DFT results

With HSE06 hybrid DFT, we obtain for a neutral O interstitial in VNbO4 [Pmma] (24-atom cell, from the pure elements) (remark: doubtful: it includes the strain energy of another functional's geometry) an energy of formation of -1.18 eV.
Calculations on a neutral Ni vacancy in NiCuSn2 [Pmma] (32-atom cell, from the pure elements) with DFT (PBEsol) yield an energy of formation of 0.44 eV.